- NaGdNi6O8 (space group R3): PBE+U a-axis length 8.056 Å, length of lattice vector c 9.769 Å